Computed values

BC8 Si(110) slab, H-capped slab of thickness 14.1 Å by HSE06 hybrid DFT => electron affinity 4.16 eV
rutile GeO2(100) slab in P42/mnm, d_slab = 8.9 Å by RPBE => electron affinity 6.44 eV